Computed values

We ran HSEsol on a cadmium dopant on a manganese site (Cd_Mn) in VCr2Mn (#139) (1 out of 8) and found that its density of states within about 0.4 eV of the Fermi level is 0.392 states/eV per atom.